- Al₆GaInAs₈ [Imm2, no. 44]: PBE+D3 (remark: doubtful: it includes the strain energy of another functional's geometry) formation enthalpy -0.4 eV per atom
- C54 titanium disilicide (010) [Fddd, no. 70], film 10.3 angstroms in thickness: DFT (PBE) surface energy per unit area 1.9 J/m²
- zinc metasilicate [C2/m, no. 12], neutral V_Zn defect, 30-atom supercell, referenced to the pure elements: PBEsol+D3 (remark: doubtful: it includes the strain energy of another functional's geometry) E_f 6.3 eV
- Mo₇WN₈ [Cm, no. 8], neutral V_Mo defect (site 4 of 5), 32-atom supercell, referenced to the pure elements: DFT-LDA (remark: doubtful: it includes the strain energy of another functional's geometry) E_f 1.9 eV
- zinc blende aluminum antimonide (110), film 6.6 angstroms in thickness: SCAN surface energy per unit area 0.7 J/m²
- CsCl-type ZrOs, neutral V_Zr defect, 32-site supercell: DFT (PBE) near-Fermi-level density of states (DOS, window half-width ≈ 0.4 eV) 0.329 states/eV per atom
- hexagonal lithium peroxide, neutral V_Li defect (site 1 of 2), 32-site supercell, μ_Li at the Li-rich limit: PET-OMat-S (machine-learned potential) E_f 3.5 eV
- InSbTe₃ [R3m, no. 160]: PBE+D3(BJ) (remark: doubtful) near-Fermi-level density of states (DOS, window half-width ≈ 0.2 eV) 0.168 states/eV per atom
- orthorhombic antimony triselenide [Pnma, no. 62], two-dimensional (2D) nanosheet, layer count 2: PBE0@PBE calculated lowest direct band-gap energy E_dir 1.995 eV; vs measured: bulk Sb2Se3 (orthorhombic, Pnma): smallest direct gap 1.17 eV (298 K)
- beta-cobalt (111), film 12.0 angstroms in thickness: PW91 (remark: doubtful: it includes the strain energy of another functional's geometry) surface energy per unit area 2.0 J/m²; vs measured: Co (Fm-3m): mean surface energy 2.282 J/m² (high temperature, near melting point)
- ScGe2SbTe5 [P3m1], Hg substituting for Sb, 1 in 4: DFT-LDA (remark: doubtful: it includes the strain energy of another functional's geometry) substitution energy 0.3 eV
- B4 magnesium oxide: DFT (r2SCAN) me* 0.36 mₑ